Q: What does GLLB-SC give for tetragonal CaTiO3 (I4/mcm) (-3% uniaxial strain along [110], other dimensions held)?
A: The theoretical bandgap is 4.48 eV.
Experiment gives unstrained CaTiO3 (perovskite, Pnma) a band gap of 3.56 eV.

Q: What does PBEsol give for Ge1 Ni6 Pt2 Si3 (Pm, monoclinic)?
A: The theoretical bandgap is 0.00 eV.

Task: estimate the PBE result for Cu1 Rh2 (I4/mcm, tetragonal) (+1.5% biaxial strain in the (100) plane).
Answer: theoretical bandgap 0.00 eV

Task: estimate the HSE06@PBE result for ZnAl2SiO6 (P-3m1) (at 3 GPa).
Answer: theoretical bandgap 2.71 eV